Calculated properties

Task: estimate the ωB97X-D3(BJ) result for the product complex of the gas-phase ligand exchange Cu(hfac)(cod) + AlH3 → CuH(cod) + AlH2(hfac) (singlet; cod: 1,5-cyclooctadiene, hfac: hexafluoroacetylacetonate).
Answer: Al-O distance (bond that the reaction forms) 1.88 Å and Al-O Mayer bond order (bond that the reaction forms) 1.14

Task: estimate the ωB97X-V result for the reactant complex of the gas-phase ligand exchange MoO2(acac)2 + Al(CH3)3 → MoO2(acac)(CH3) + Al(acac)(CH3)2 (singlet; acac: acetylacetonate).
Answer: Al-O distance (bond that the reaction forms) 3.61 Å and Al-O Mayer bond order (bond that the reaction forms) 0.00

Task: estimate the ωB97X-D3(BJ) result for the gas-phase formation of Al(CH₃O)₂F and HF from Al(CH₃O)F₂ and CH₃OH by protonolysis.
Answer: Al-O distance (new bond in the first product) 1.68 Å, Al-O Mayer bond order (new bond in the first product) 1.20, Hirshfeld charge on the Al in the first product 0.75 e, H-F distance (new bond in the second product) 0.93 Å and H-F Mayer bond order (new bond in the second product) 0.97